Compound, Space group, System, Method, Remark, Result, experiment
vanadium, Im-3m, "(10-10) surface, 11.1 Å film", HSE, doubtful: it includes the strain energy of another functional's geometry, surface energy per unit area 2.8 J m-2, "V (bcc, Im-3m): mean surface energy 2.5 J/m²"
Cu5Al4, I4/mmm, "(110) surface, 22.2 Å film", HSE, doubtful: it includes the strain energy of another functional's geometry, surface energy per unit area 1.4 J m-2, -
MgSc3Ir2, P4/mmm, "Cd substituting for Mg, 1 in 4", r2SCAN+SOC, -, average DOS within approximately ±0.4 eV of the Fermi level 0.468 states/eV per atom, -
Zr2PdH2, I4/mmm, "(100) surface, 9.5 Å film", HSE12s+SOC, -, average DOS within approximately ±0.2 eV of the Fermi level 0.648 states/eV per atom, -